Relaxed structures from a DFT study of these cases:
- MoO2Cl2 adsorbed on a full inhibitor layer of (dimethylamino)trimethylsilane (bound by SiMe3(NMe2) → SiC5H14N* + ½ H2; 1.9 per nm²) on bare Cu(110)
- the reaction MoO2Cl2 → MoO2Cl* + Cl* at a full inhibitor layer of (dimethylamino)trimethylsilane (bound by SiMe3(NMe2) → SiC5H14N* + ½ H2; 1.9 per nm²) on bare Cu(110)
- MoO2Cl2 adsorbed on a full inhibitor layer of (dimethylamino)trimethylsilane (bound by SiMe3(NMe2) → SiC5H14N* + ½ H2; 1.9 per nm²), less one molecule per cell, on bare Cu(110)
- the reaction MoO2Cl2 → MoO2Cl* + Cl* at a full inhibitor layer of (dimethylamino)trimethylsilane (bound by SiMe3(NMe2) → SiC5H14N* + ½ H2; 1.9 per nm²), less one molecule per cell, on bare Cu(110)

They can include metastable forms and reference structures, such as a clean host or a free molecule. Learned potentials proposed many of the starting structures, and made any amorphous part.

A slab (C10Cl2Cu72H28MoN2O2Si2), relaxed in r2SCAN+rVV10 with the first 24 atoms held:
119
Lattice="10.07 0 0 0 10.6809 0 0 0 25" pbc="T T F"
Cu 1.259 1.78 6
Cu 3.776 1.78 6
Cu 6.294 1.78 6
Cu 8.811 1.78 6
Cu 1.259 5.34 6
Cu 3.776 5.34 6
Cu 6.294 5.34 6
Cu 8.811 5.34 6
Cu 1.259 8.901 6
Cu 3.776 8.901 6
Cu 6.294 8.901 6
Cu 8.811 8.901 6
Cu 0 0 7.259
Cu 2.518 0 7.259
Cu 5.035 0 7.259
Cu 7.552 0 7.259
Cu 0 3.56 7.259
Cu 2.518 3.56 7.259
Cu 5.035 3.56 7.259
Cu 7.552 3.56 7.259
Cu 0 7.121 7.259
Cu 2.518 7.121 7.259
Cu 5.035 7.121 7.259
Cu 7.552 7.121 7.259
Cu 1.259 1.789 8.496
Cu 3.773 1.789 8.493
Cu 6.297 1.789 8.484
Cu 8.811 1.787 8.496
Cu 1.259 5.325 8.492
Cu 3.77 5.326 8.486
Cu 6.302 5.333 8.492
Cu 8.807 5.331 8.499
Cu 1.257 8.905 8.493
Cu 3.777 8.905 8.49
Cu 6.299 8.899 8.478
Cu 8.809 8.902 8.485
Cu 2.517 0.011 9.745
Cu 5.036 0.013 9.742
Cu 5.04 3.556 9.747
Cu 0 7.107 9.732
Cu 2.515 7.116 9.729
Cu 5.039 7.114 9.717
Cu 0.004 0.011 9.771
Cu 7.549 0.008 9.751
Cu 2.512 3.545 9.825
Cu 0.001 3.559 9.775
Cu 7.55 3.558 9.823
Cu 7.551 7.109 9.799
Cu 3.766 1.778 11.048
Cu 6.312 1.75 11.037
Cu 8.818 1.78 11.022
Cu 1.269 5.332 11.024
Cu 3.783 5.338 11.001
Cu 6.315 5.353 11.047
Cu 1.256 8.92 11.025
Cu 3.767 8.917 11.008
Cu 6.284 8.918 10.977
Cu 8.817 8.884 10.964
Cu 1.256 1.761 11.065
Cu 8.804 5.341 11.065
Cu 5.067 3.545 12.124
Cu 0.032 7.129 12.123
Cu 2.526 7.148 12.142
Cu 5.016 7.137 12.103
Cu 5.028 -0.001 12.163
Cu 0.028 3.556 12.193
Cu 7.59 10.629 12.219
Cu 2.495 10.663 12.18
Cu 7.563 3.537 12.306
Cu 2.546 3.586 12.324
Cu 7.538 7.217 12.276
Cu 10.009 10.632 12.261
H 3.15 6.071 13.948
H 5.158 9.118 13.911
H 10.062 2.229 13.965
H 4.915 4.494 13.98
C 8.57 10.355 13.951
H 0.04 4.035 14.082
H 2.835 1.009 14.207
O 7.611 3.455 14.196
H 9.604 10.004 14.164
H 9.149 5.984 14.294
N 7.668 7.492 14.309
H 9.786 7.657 14.314
H 4.618 2.767 14.398
N 2.889 4.009 14.351
H 8.491 0.635 14.475
H 1.523 5.626 14.51
H 5.539 0.029 14.625
C 0.152 3.081 14.65
C 4.327 3.798 14.606
C 2.587 5.422 14.643
H 6.797 5.583 14.551
H 5.646 6.935 14.619
C 9.004 6.987 14.704
C 5.641 9.626 14.757
C 6.645 6.6 14.912
Si 7.459 9.203 14.908
C 2.566 1.225 15.254
Si 1.849 2.936 15.405
H 1.834 0.483 15.579
H 4.609 4.013 15.645
H 2.882 5.694 15.664
H 5.084 9.364 15.663
Mo 8.356 3.105 15.774
H 9.112 6.923 15.792
H 3.468 1.106 15.86
H 6.715 6.588 16.006
Cl 6.443 1.927 16.547
O 8.477 4.55 16.62
C 7.899 9.154 16.722
H 8.974 9.087 16.896
Cl 9.549 1.459 17.032
C 2.016 3.62 17.133
H 7.413 8.321 17.237
H 7.561 10.08 17.189
H 3.039 3.949 17.335
H 1.342 4.461 17.306
H 1.767 2.851 17.863

A slab (C10Cl2Cu72H28MoN2O2Si2), relaxed in r2SCAN+rVV10 with the first 24 atoms held:
119
Lattice="10.07 0 0 0 10.6809 0 0 0 25" pbc="T T F"
Cu 1.259 1.78 6
Cu 3.776 1.78 6
Cu 6.294 1.78 6
Cu 8.811 1.78 6
Cu 1.259 5.34 6
Cu 3.776 5.34 6
Cu 6.294 5.34 6
Cu 8.811 5.34 6
Cu 1.259 8.901 6
Cu 3.776 8.901 6
Cu 6.294 8.901 6
Cu 8.811 8.901 6
Cu 0 0 7.259
Cu 2.518 0 7.259
Cu 5.035 0 7.259
Cu 7.552 0 7.259
Cu 0 3.56 7.259
Cu 2.518 3.56 7.259
Cu 5.035 3.56 7.259
Cu 7.552 3.56 7.259
Cu 0 7.121 7.259
Cu 2.518 7.121 7.259
Cu 5.035 7.121 7.259
Cu 7.552 7.121 7.259
Cu 1.259 1.789 8.497
Cu 3.774 1.788 8.495
Cu 6.297 1.788 8.485
Cu 8.81 1.787 8.497
Cu 1.259 5.325 8.493
Cu 3.771 5.326 8.486
Cu 6.303 5.333 8.493
Cu 8.807 5.33 8.5
Cu 1.257 8.906 8.493
Cu 3.777 8.905 8.491
Cu 6.299 8.9 8.479
Cu 8.809 8.903 8.486
Cu 2.517 0.011 9.745
Cu 5.037 0.013 9.744
Cu 5.041 3.556 9.747
Cu 0 7.108 9.732
Cu 2.516 7.117 9.729
Cu 5.04 7.115 9.718
Cu 0.004 0.012 9.772
Cu 7.549 0.008 9.754
Cu 2.513 3.545 9.825
Cu 0.001 3.558 9.774
Cu 7.55 3.557 9.823
Cu 7.552 7.11 9.799
Cu 3.767 1.779 11.05
Cu 6.312 1.751 11.039
Cu 8.817 1.78 11.024
Cu 1.27 5.332 11.024
Cu 3.784 5.338 11
Cu 6.317 5.354 11.047
Cu 1.256 8.92 11.025
Cu 3.768 8.916 11.009
Cu 6.286 8.918 10.979
Cu 8.817 8.884 10.967
Cu 1.257 1.762 11.066
Cu 8.805 5.342 11.064
Cu 5.068 3.549 12.124
Cu 0.033 7.129 12.123
Cu 2.527 7.147 12.142
Cu 5.017 7.135 12.104
Cu 0.028 3.556 12.19
Cu 7.591 10.631 12.223
Cu 2.496 10.662 12.181
Cu 5.028 10.679 12.165
Cu 7.564 3.539 12.307
Cu 2.547 3.59 12.325
Cu 7.54 7.214 12.277
Cu 10.01 10.633 12.261
H 5.165 9.137 13.902
H 10.067 2.224 13.967
H 4.919 4.493 13.979
H 3.155 6.07 13.952
C 8.577 10.352 13.954
H 0.047 4.03 14.082
H 2.849 1.007 14.208
O 7.62 3.454 14.196
H 9.611 10 14.165
H 9.15 5.978 14.3
N 7.673 7.489 14.31
H 9.791 7.649 14.312
H 4.623 2.766 14.395
N 2.893 4.007 14.351
H 8.5 0.631 14.481
H 1.527 5.623 14.509
H 5.555 0.037 14.638
C 4.331 3.797 14.606
C 2.59 5.42 14.645
H 6.806 5.58 14.561
H 5.651 6.929 14.611
C 0.159 3.076 14.651
C 9.007 6.983 14.707
C 5.649 9.631 14.756
C 6.649 6.599 14.914
Si 7.464 9.201 14.907
C 2.576 1.222 15.254
Si 1.855 2.932 15.406
H 1.845 0.478 15.575
H 4.614 4.01 15.645
H 2.882 5.689 15.667
H 5.087 9.364 15.656
Mo 8.364 3.104 15.776
H 9.117 6.924 15.795
H 3.477 1.105 15.862
H 6.711 6.596 16.008
Cl 6.449 1.931 16.552
O 8.489 4.548 16.623
C 7.901 9.152 16.723
H 8.975 9.079 16.899
Cl 9.555 1.456 17.035
C 2.023 3.613 17.134
H 7.408 8.324 17.239
H 7.567 10.082 17.187
H 3.046 3.944 17.335
H 1.347 4.453 17.31
H 1.777 2.842 17.863

A slab (C10Cl2Cu72H28MoN2O2Si2), relaxed in r2SCAN+rVV10 with the first 24 atoms held:
119
Lattice="10.07 0 0 0 10.6809 0 0 0 25" pbc="T T F"
Cu 1.259 1.78 6
Cu 3.776 1.78 6
Cu 6.294 1.78 6
Cu 8.811 1.78 6
Cu 1.259 5.34 6
Cu 3.776 5.34 6
Cu 6.294 5.34 6
Cu 8.811 5.34 6
Cu 1.259 8.901 6
Cu 3.776 8.901 6
Cu 6.294 8.901 6
Cu 8.811 8.901 6
Cu 0 0 7.259
Cu 2.518 0 7.259
Cu 5.035 0 7.259
Cu 7.552 0 7.259
Cu 0 3.56 7.259
Cu 2.518 3.56 7.259
Cu 5.035 3.56 7.259
Cu 7.552 3.56 7.259
Cu 0 7.121 7.259
Cu 2.518 7.121 7.259
Cu 5.035 7.121 7.259
Cu 7.552 7.121 7.259
Cu 1.252 1.794 8.476
Cu 3.776 1.792 8.481
Cu 6.303 1.783 8.504
Cu 8.811 1.787 8.496
Cu 1.258 5.329 8.483
Cu 3.777 5.322 8.485
Cu 6.305 5.34 8.507
Cu 8.805 5.344 8.509
Cu 1.255 8.896 8.501
Cu 3.775 8.903 8.478
Cu 6.3 8.9 8.496
Cu 8.806 8.892 8.493
Cu 2.513 0.021 9.728
Cu 5.049 3.568 9.747
Cu 2.521 7.094 9.722
Cu 5.031 7.094 9.737
Cu 5.042 0.026 9.774
Cu 7.556 -0.001 9.788
Cu 10.067 0 9.755
Cu 2.512 3.56 9.806
Cu 7.561 3.561 9.795
Cu 10.059 3.575 9.774
Cu 0.006 7.106 9.768
Cu 7.546 7.113 9.849
Cu 3.792 8.925 10.945
Cu 8.809 1.737 11.018
Cu 1.252 1.8 10.986
Cu 3.796 1.81 11.006
Cu 1.252 5.317 11.022
Cu 3.751 5.308 11.034
Cu 1.274 8.911 11.015
Cu 6.277 8.907 10.994
Cu 8.801 8.898 10.996
Cu 6.321 1.767 11.057
Cu 6.324 5.337 11.083
Cu 8.795 5.378 11.079
Cu 2.536 0.046 12.13
Cu 4.975 7.127 12.102
Cu 2.506 7.195 12.134
Cu 5.085 3.549 12.155
Cu 10.035 3.543 12.232
Cu 10.059 7.124 12.196
Cu 0.018 10.679 12.176
Cu 5.057 0.006 12.263
Cu 2.491 3.489 12.329
Cu 7.625 3.534 12.28
Cu 7.512 10.582 12.309
Cu 7.498 7.245 12.405
H 3.292 5.571 13.924
H 5.229 6.279 13.867
C 9.296 3.233 14.042
H 4.912 8.081 14.007
Mo 1.218 8.738 13.967
O 0.38 10.284 13.997
O 10.031 7.508 14.071
Cl 3.573 10.393 14.097
H 8.875 2.228 14.155
H 1.552 5.732 14.202
C 7.166 10.513 14.251
N 2.3 3.764 14.389
C 5.438 7.212 14.43
H 6.285 0.432 14.514
H 8.042 0.434 14.532
H 8.582 3.949 14.466
C 2.455 5.222 14.536
N 6.895 7.429 14.464
H 4.392 3.535 14.565
H 7.072 5.349 14.683
H 3.467 2.066 14.921
C 3.478 3.145 15.037
H 8.537 6.261 15.099
Si 0.705 3.29 15.19
C 7.455 6.255 15.166
H 4.999 7.05 15.422
Si 7.194 9.024 15.356
H 1.499 0.927 15.474
H 2.644 5.501 15.576
Cl 2.255 8.15 15.957
C 1.014 1.685 16.081
H 3.523 3.4 16.105
H 9.532 9.558 16.056
H 0.223 5.579 16.155
H 7.15 6.229 16.222
H 4.817 9.284 16.228
H 0.06 1.272 16.419
C 8.741 8.901 16.409
C 0.382 4.566 16.528
H 9.162 7.901 16.502
C 5.821 9.16 16.631
H 1.631 1.864 16.965
H 9.552 4.26 17.071
H 6.046 10.046 17.232
H 1.198 4.608 17.255
H 5.812 8.307 17.317
H 8.467 9.234 17.414

A slab (C5Cl2Cu72H14MoNO2Si), relaxed in r2SCAN+rVV10 with the first 24 atoms held:
98
Lattice="10.07 0 0 0 10.6809 0 0 0 25" pbc="T T F"
Cu 1.259 1.78 6
Cu 3.776 1.78 6
Cu 6.294 1.78 6
Cu 8.811 1.78 6
Cu 1.259 5.34 6
Cu 3.776 5.34 6
Cu 6.294 5.34 6
Cu 8.811 5.34 6
Cu 1.259 8.901 6
Cu 3.776 8.901 6
Cu 6.294 8.901 6
Cu 8.811 8.901 6
Cu 0 0 7.259
Cu 2.518 0 7.259
Cu 5.035 0 7.259
Cu 7.552 0 7.259
Cu 0 3.56 7.259
Cu 2.518 3.56 7.259
Cu 5.035 3.56 7.259
Cu 7.552 3.56 7.259
Cu 0 7.121 7.259
Cu 2.518 7.121 7.259
Cu 5.035 7.121 7.259
Cu 7.552 7.121 7.259
Cu 1.257 1.78 8.541
Cu 3.776 1.783 8.493
Cu 6.293 1.782 8.495
Cu 8.818 1.781 8.507
Cu 1.248 5.326 8.479
Cu 3.778 5.332 8.481
Cu 6.303 5.336 8.502
Cu 8.809 5.332 8.503
Cu 1.251 8.908 8.471
Cu 3.782 8.903 8.474
Cu 6.303 8.914 8.499
Cu 8.802 8.912 8.502
Cu 2.511 7.119 9.713
Cu 5.062 7.124 9.718
Cu 10.046 7.117 9.73
Cu 2.513 10.676 9.745
Cu 0.004 0.02 9.792
Cu 5.033 0.011 9.789
Cu 7.552 0.014 9.774
Cu 0.008 3.538 9.827
Cu 2.505 3.557 9.761
Cu 5.04 3.566 9.781
Cu 7.556 3.556 9.756
Cu 7.549 7.127 9.819
Cu 3.756 1.797 10.971
Cu 6.289 1.761 11.049
Cu 8.812 1.779 11.044
Cu 1.253 5.362 10.984
Cu 3.804 5.382 10.977
Cu 1.224 8.884 10.97
Cu 3.796 8.881 10.967
Cu 6.278 8.943 11.036
Cu 8.814 8.915 11.013
Cu 6.309 5.349 11.061
Cu 8.815 5.334 11.051
Cu 1.27 1.749 11.207
Cu 0.038 7.125 12.139
Cu 2.536 7.142 12.135
Cu 5.034 7.135 12.139
Cu 7.554 3.55 12.164
Cu 5.052 3.565 12.237
Cu 2.548 3.691 12.16
Cu 2.467 10.464 12.181
Cu 4.981 0.045 12.274
Cu 10.03 0.002 12.347
Cu 0.01 3.559 12.309
Cu 7.56 7.178 12.296
Cu 7.561 10.659 12.259
O 3.513 0.564 13.625
Mo 2.002 1.564 13.927
C 8.435 10.274 13.993
H 9.576 6.051 14.138
H 5.159 8.8 14.081
Cl 3.685 3.491 14.191
H 9.962 7.814 14.197
H 9.493 9.98 14.151
N 7.889 7.332 14.327
H 8.356 0.542 14.543
Cl 0.413 3.543 14.518
H 7.338 5.301 14.536
C 9.311 7.015 14.589
H 6.011 6.445 14.773
O 1.051 0.688 15.011
C 7.07 6.272 14.963
Si 7.499 8.998 14.961
C 5.646 9.155 14.998
H 5.358 10.203 15.122
H 9.522 6.932 15.663
H 5.219 8.6 15.838
H 7.244 6.233 16.046
C 8.106 9.058 16.735
H 9.195 9.105 16.799
H 7.722 9.971 17.198
H 7.756 8.218 17.339

A slab (C5Cl2Cu72H14MoNO2Si), relaxed in r2SCAN+rVV10 with the first 24 atoms held:
98
Lattice="10.07 0 0 0 10.6809 0 0 0 25" pbc="T T F"
Cu 1.259 1.78 6
Cu 3.776 1.78 6
Cu 6.294 1.78 6
Cu 8.811 1.78 6
Cu 1.259 5.34 6
Cu 3.776 5.34 6
Cu 6.294 5.34 6
Cu 8.811 5.34 6
Cu 1.259 8.901 6
Cu 3.776 8.901 6
Cu 6.294 8.901 6
Cu 8.811 8.901 6
Cu 0 0 7.259
Cu 2.518 0 7.259
Cu 5.035 0 7.259
Cu 7.552 0 7.259
Cu 0 3.56 7.259
Cu 2.518 3.56 7.259
Cu 5.035 3.56 7.259
Cu 7.552 3.56 7.259
Cu 0 7.121 7.259
Cu 2.518 7.121 7.259
Cu 5.035 7.121 7.259
Cu 7.552 7.121 7.259
Cu 1.254 1.785 8.542
Cu 3.77 1.786 8.498
Cu 6.295 1.781 8.501
Cu 8.82 1.789 8.504
Cu 1.259 5.323 8.489
Cu 3.775 5.324 8.487
Cu 6.296 5.335 8.488
Cu 8.813 5.338 8.495
Cu 1.263 8.911 8.486
Cu 3.774 8.914 8.481
Cu 6.297 8.913 8.493
Cu 8.808 8.901 8.473
Cu 7.559 3.568 9.75
Cu 0.002 7.121 9.727
Cu 2.521 7.123 9.726
Cu 5.034 7.117 9.723
Cu 2.511 0.026 9.783
Cu 5.029 0.011 9.776
Cu 7.566 0.012 9.773
Cu 10.068 0.008 9.758
Cu 2.512 3.539 9.792
Cu 5.038 3.563 9.787
Cu 10.067 3.559 9.805
Cu 7.551 7.107 9.785
Cu 3.812 1.766 11.024
Cu 6.299 1.796 11.033
Cu 8.797 1.779 11.044
Cu 1.264 5.345 11.01
Cu 3.772 5.343 10.988
Cu 6.295 5.356 11.032
Cu 8.81 5.369 11.046
Cu 1.269 8.923 11.002
Cu 3.773 8.926 10.999
Cu 6.286 8.877 10.968
Cu 8.796 8.883 10.975
Cu 1.246 1.786 11.156
Cu 7.562 3.583 12.15
Cu 0.018 7.144 12.134
Cu 2.501 7.137 12.132
Cu 4.991 7.134 12.121
Cu 7.494 10.614 12.234
Cu 9.985 10.594 12.185
Cu 0.003 3.622 12.283
Cu 2.547 3.582 12.253
Cu 5.072 3.586 12.257
Cu 7.515 7.172 12.285
Cu 5.118 10.615 12.261
Cu 2.612 10.657 12.259
Mo 1.118 1.498 13.814
C 6.364 10.321 13.949
H 4.428 7.153 14.032
O 9.83 0.409 14.077
O 2.628 0.665 14.128
Cl 3.841 3.753 14.139
H 5.496 0.222 14.326
H 7.219 0.238 14.318
H 9.606 7.14 14.316
N 7.505 7.463 14.319
H 9.115 8.858 14.367
Cl 0.239 3.576 14.618
H 7.975 5.418 14.564
H 6.242 5.768 14.597
C 8.875 7.858 14.727
H 3.831 8.67 14.714
C 4.605 7.906 14.827
C 7.221 6.13 14.91
Si 6.296 8.714 14.875
H 4.422 7.363 15.759
H 8.985 7.833 15.818
H 7.262 6.166 16.006
C 6.68 9.061 16.676
H 7.599 9.638 16.793
H 5.866 9.662 17.091
H 6.76 8.157 17.284

A slab (C5Cl2Cu72H14MoNO2Si), relaxed in r2SCAN+rVV10 with the first 24 atoms held:
98
Lattice="10.07 0 0 0 10.6809 0 0 0 25" pbc="T T F"
Cu 1.259 1.78 6
Cu 3.776 1.78 6
Cu 6.294 1.78 6
Cu 8.811 1.78 6
Cu 1.259 5.34 6
Cu 3.776 5.34 6
Cu 6.294 5.34 6
Cu 8.811 5.34 6
Cu 1.259 8.901 6
Cu 3.776 8.901 6
Cu 6.294 8.901 6
Cu 8.811 8.901 6
Cu 0 0 7.259
Cu 2.518 0 7.259
Cu 5.035 0 7.259
Cu 7.552 0 7.259
Cu 0 3.56 7.259
Cu 2.518 3.56 7.259
Cu 5.035 3.56 7.259
Cu 7.552 3.56 7.259
Cu 0 7.121 7.259
Cu 2.518 7.121 7.259
Cu 5.035 7.121 7.259
Cu 7.552 7.121 7.259
Cu 1.257 1.78 8.54
Cu 3.776 1.782 8.491
Cu 6.293 1.782 8.494
Cu 8.819 1.781 8.506
Cu 1.248 5.327 8.479
Cu 3.778 5.332 8.481
Cu 6.303 5.336 8.501
Cu 8.809 5.332 8.503
Cu 1.25 8.907 8.473
Cu 3.782 8.904 8.475
Cu 6.303 8.914 8.499
Cu 8.803 8.912 8.501
Cu 2.511 7.12 9.712
Cu 5.062 7.124 9.716
Cu 10.046 7.118 9.731
Cu 2.512 10.676 9.744
Cu 0.004 0.02 9.792
Cu 5.034 0.01 9.788
Cu 7.552 0.015 9.77
Cu 0.008 3.537 9.824
Cu 2.504 3.557 9.759
Cu 5.04 3.566 9.779
Cu 7.557 3.554 9.754
Cu 7.549 7.127 9.818
Cu 3.756 1.796 10.969
Cu 6.289 1.762 11.046
Cu 8.812 1.779 11.043
Cu 8.816 5.332 11.047
Cu 1.252 5.361 10.98
Cu 3.804 5.382 10.973
Cu 1.225 8.885 10.972
Cu 3.796 8.88 10.969
Cu 6.279 8.941 11.033
Cu 8.813 8.916 11.011
Cu 6.308 5.346 11.055
Cu 1.271 1.751 11.206
Cu 0.037 7.124 12.138
Cu 2.535 7.139 12.134
Cu 5.035 7.131 12.136
Cu 5.052 3.563 12.237
Cu 7.554 3.55 12.163
Cu 2.548 3.692 12.158
Cu 2.473 10.469 12.178
Cu 4.98 0.047 12.273
Cu 10.029 0.004 12.344
Cu 0.01 3.557 12.308
Cu 7.559 7.172 12.288
Cu 7.558 10.66 12.252
O 3.495 0.576 13.635
Mo 1.984 1.574 13.918
H 5.132 8.763 14.04
C 8.401 10.255 13.993
H 9.582 6.053 14.141
H 9.46 9.962 14.147
Cl 3.694 3.498 14.184
H 9.945 7.821 14.18
N 7.879 7.315 14.317
H 8.321 0.521 14.546
Cl 0.434 3.573 14.512
H 7.355 5.277 14.51
C 9.306 7.018 14.581
H 6.014 6.401 14.757
C 7.075 6.241 14.946
O 0.999 0.692 14.968
Si 7.463 8.974 14.951
C 5.607 9.113 14.966
H 5.309 10.157 15.095
H 9.517 6.951 15.656
H 5.175 8.548 15.796
H 7.252 6.195 16.028
C 8.042 9.034 16.734
H 9.129 9.094 16.813
H 7.638 9.939 17.195
H 7.695 8.186 17.329

A slab (C5Cl2Cu72H14MoNO2Si), relaxed in r2SCAN+rVV10 with the first 24 atoms held:
98
Lattice="10.07 0 0 0 10.6809 0 0 0 25" pbc="T T F"
Cu 1.259 1.78 6
Cu 3.776 1.78 6
Cu 6.294 1.78 6
Cu 8.811 1.78 6
Cu 1.259 5.34 6
Cu 3.776 5.34 6
Cu 6.294 5.34 6
Cu 8.811 5.34 6
Cu 1.259 8.901 6
Cu 3.776 8.901 6
Cu 6.294 8.901 6
Cu 8.811 8.901 6
Cu 0 0 7.259
Cu 2.518 0 7.259
Cu 5.035 0 7.259
Cu 7.552 0 7.259
Cu 0 3.56 7.259
Cu 2.518 3.56 7.259
Cu 5.035 3.56 7.259
Cu 7.552 3.56 7.259
Cu 0 7.121 7.259
Cu 2.518 7.121 7.259
Cu 5.035 7.121 7.259
Cu 7.552 7.121 7.259
Cu 1.265 1.779 8.5
Cu 3.783 1.781 8.537
Cu 6.286 1.784 8.502
Cu 8.81 1.776 8.504
Cu 1.259 5.327 8.48
Cu 3.777 5.327 8.484
Cu 6.293 5.34 8.494
Cu 8.808 5.334 8.486
Cu 1.26 8.917 8.48
Cu 3.774 8.912 8.488
Cu 6.297 8.902 8.482
Cu 8.806 8.916 8.492
Cu 7.546 3.562 9.747
Cu 0.001 7.12 9.717
Cu 2.514 7.133 9.723
Cu 5.035 7.127 9.726
Cu 0 0.005 9.785
Cu 2.527 0.018 9.785
Cu 5.04 0.006 9.765
Cu 7.535 0.007 9.788
Cu 2.521 3.541 9.774
Cu -0.001 3.551 9.783
Cu 5.041 3.563 9.798
Cu 7.557 7.114 9.785
Cu 1.218 1.753 11.025
Cu 6.306 1.782 11.038
Cu 8.797 1.778 11.046
Cu 1.274 5.339 10.972
Cu 8.826 5.342 11.014
Cu 3.778 5.358 10.988
Cu 6.313 5.379 11.034
Cu 1.263 8.925 11.009
Cu 3.778 8.925 11.012
Cu 6.306 8.881 11.004
Cu 8.819 8.874 10.973
Cu 3.772 1.797 11.131
Cu 7.552 3.587 12.147
Cu 0.083 7.12 12.104
Cu 2.561 7.137 12.132
Cu 5.045 7.136 12.146
Cu 2.497 3.598 12.222
Cu 10.044 3.566 12.25
Cu 5.095 10.627 12.199
Cu 5.039 3.66 12.259
Cu 7.614 7.151 12.296
Cu 2.414 10.647 12.269
Cu 7.586 10.583 12.277
Cu 9.969 10.615 12.274
Mo 3.828 1.601 13.778
O 5.295 0.669 14.005
H 9.931 6.065 13.983
C 8.511 10.239 14.024
O 2.426 0.604 14.135
Cl 1.24 3.601 14.138
H 0.134 7.856 14.107
H 9.6 10.158 14.238
N 8.174 7.232 14.297
H 5.338 8.591 14.298
H 8.218 0.496 14.522
H 7.815 5.159 14.465
C 9.621 6.998 14.481
Cl 4.743 3.698 14.569
H 6.392 6.167 14.738
C 7.462 6.092 14.919
Si 7.731 8.853 15.01
C 5.886 8.78 15.228
H 9.888 6.875 15.538
H 5.509 9.719 15.632
H 5.645 7.985 15.939
H 7.649 6.041 15.999
C 8.469 8.902 16.736
H 9.555 9.004 16.731
H 8.206 8.027 17.337
H 8.068 9.779 17.253
